Simulation summary

Crystal & Space group & System & Method & Remark & Result \\
\hline
Nb3In & Pm-3n & Ir substituting for In, 1 in 8 & mBEEF & doubtful: it includes the strain energy of another functional's geometry & substitutional energy -1.7 eV \\
tetragonal Sn$_2$HgBi$_2$(100) surface & P4/mbm, #127 & 8.6 Å film & DFT-r2SCAN & - & calculated energy gap 0.0 eV \\
monoclinic MgAg$_2$SiTe$_2$S$_2$ & C2, #5 & - & optB88-vdW & - & electron band mass 0.16 m₀ \\
Ga2Al2BAs5 & Cm & neutral Al-on-As antisite (site 4 of 5), 30-atom cell & DFT-HSE06 & - & calculated widest gap in the density of states around E$_F$ 0.257 eV; calculated gap between the highest occupied and lowest unoccupied levels 0.074 eV \\
cubic Ti$_6$Ga$_2$C & Fm$\bar{3}$m, #225 & Zn atom occupying a Ga lattice site, 1 in 8 & optPBE-vdW & doubtful: the average over energy may be far from the value at the Fermi level itself, and can even change the other way & spin polarisation near the Fermi level -0.92 % \\
VZnGa2 & I-4m2 & - & DFT-r2SCAN & doubtful: it includes the strain energy of another functional's geometry & formation energy -0.2 eV per atom \\
rhombohedral SnHgSe$_2$ & R3m, #160 & sheet, 1 layer & rVV10 & - & calculated direct gap E$_g$,dir 0.342 eV \\
FrTl2In & P21/m & neutral Tl interstitial, 32-atom cell, from the pure elements & DFT-r2SCAN & doubtful: it includes the strain energy of another functional's geometry & defect formation energy 1.5 eV \\
rhombohedral ordered W$_{1.5}$Mo$_{1.5}$Al & R32, #155 & - & EAM (force field) & - & elastic constant C$_{44}$ 129.5 GPa; ν (Hill average) 0.317; longitudinal sound speed in the polycrystalline material 6.098 km s⁻¹; transverse wave speed c$_T$ in a polycrystalline solid 3.156 km s⁻¹; Debye temperature Θ$_D$ from the average sound velocity 412.8 K \\
NbWSnS$_6$ & - & sheet & DFT (LDA) & - & density of states N(E) averaged over approximately E$_F$ ± 0.4 eV 0.365 states/eV per atom \\
tetragonal Zr$_4$FeNi & I422, #97 & Li atom occupying a Ni lattice site, 1 in 4 & HISS & doubtful: the cell isn't fully relaxed & density of states N(E) averaged over approximately E$_F$ ± 0.4 eV 0.665 states/eV per atom \\
rhombohedral ZnTiF$_6$ & R$\bar{3}$, #148 & - & DFT-r2SCAN & - & formation energy -3.3 eV per atom \\
L12 VNi$_3$ & - & - & DFT-r2SCAN & - & lattice parameter along the a axis 3.530 Å; density ρ 8.569 g/cm³; average nearest-neighbour interatomic distance 2.496 Å; average bond length from Ni to its 12 closest atoms 2.496 Å \\
CaYAuSeTe2 & Cmcm & Hg substituting for Au, 1 in 6 & PET-OMat-S (machine-learned potential) & - & substitutional energy 0.9 eV \\
tetragonal V$_3$Mo$_2$Pd & P4/mmm, #123 & Ti atom occupying a vanadium lattice site (next to 4 Mo, 4 Pd and 6 V), 1 in 12 & DFT-r2SCAN & - & substitutional energy -0.7 eV \\
tetragonal ZnAg$_{11}$Nb$_4$S$_{16}$ & I$\bar{4}$2m, #121 & - & DFT (LDA) & - & calculated widest gap in the density of states around E$_F$ 1.166 eV; calculated gap between the highest occupied and lowest unoccupied levels 0.000 eV \\
CsCl-type CaHg(110) surface & Pm$\bar{3}$m, #221 & 7.9 Å film & DFT-PBEsol & - & density of states N(E) averaged over approximately E$_F$ ± 0.2 eV 0.728 states/eV per atom \\
trigonal Hf$_2$NbIr$_9$ & P$\bar{3}$m1, #164 & - & DFT-r2SCAN & - & transverse wave speed c$_T$ in a polycrystalline solid 3.079 km s⁻¹; Debye temperature Θ$_D$ from the average sound velocity 411.3 K \\
tetragonal Au$_3$Ag$_2$ & P4/m, #83 & neutral vacant Au site (next to 4 Ag and 8 Au), 30-atom cell, Au-rich & DFT-HSE06 & doubtful: it includes the strain energy of another functional's geometry & defect formation energy 0.7 eV \\
rhombohedral Ag$_4$In(10$\bar{1}$1) surface & R$\bar{3}$m, #166 & 7.7 Å film & DFT-PBEsol & - & calculated energy gap 0.0 eV \\
orthorhombic HfTiAuN(001) surface & Cmcm, #63 & 6.4 Å film & DFT-r2SCAN & - & electron work function 3.9 eV \\
rhombohedral ordered Ag$_3$In$_{0.5}$Al$_{0.5}$(11$\bar{2}$0) surface & R$\bar{3}$, #148 & 11.5 Å film & DFT-r2SCAN & - & electron work function 4.1 eV \\
monoclinic Ag$_2$PbBr$_4$(110) surface & C2/m, #12 & 8.5 Å film & DFT-r2SCAN & - & average nearest-neighbour interatomic distance 2.649 Å; slab thickness d between the centres of the outermost atoms 6.853 Å; smallest interatomic separation 2.566 Å \\
tetragonal MgSc$_5$Ni$_4$(101) surface & P4/mmm, #123 & 12.4 Å film & DFT-HSE06 & - & electron work function 3.7 eV \\